r2SCAN on r2SCAN+rVV10 geometries gives the reaction Se-Se + HBr → Se-Br + H-Se of one molecule with one Se-Se bond in GeSe2 in non-crystalline form (lowest found in a search over such bonds) (remark: the same calculation in r2SCAN+rVV10 missed its lab check on reaction energies; a learned potential made the glass) a product-state energy with the free molecule plus empty glass as the zero of energy (negative = more stable) of 0.17 eV.
RPBE//rev-vdW-DF2 predicts that the reaction SiN(CH3)2* → N(CH3)2* + Si* on Sc/Si-terminated ScSi(010) (axes c < a < b) (remark: not checked against measurements) has a reaction energy at infinite separation of the adsorbed species of -0.63 eV.